First-principles data

Si in place of C close to the boundary between the SiO<sub>2</sub> film and the 4H-SiC(11-20) substrate, 3.8 Å into the 4H-SiC from interface 1, at a site bonded to 4 Si by HSE06 (remark: one site in one model) → net spin moment (charge state +2) 2 μB, length of the Si atom's shortest bond, to Si (charge state +2) 2.174 Å, intrinsic atomic orbital (IAO) charge of the Si atom (charge state +2) 0.01 e, largest Hirshfeld spin of one atom, on Si (charge state +2) 0.44 μB
near-interface As vacancy in Al<sub>2</sub>O<sub>3</sub>/In<sub>0.5</sub>Ga<sub>0.5</sub>As(110), 9.1 Å into the In0.5Ga0.5As from interface 2, the lower (110) face of In0.5Ga0.5As against Al2O3, at a site bonded to 2 Ga + 2 In by HSE06 (remark: one site in one model) → net spin moment (charge state -1) 0.00 μB, shortest distance across the vacancy, Ga-In (charge state -1) 2.91 Å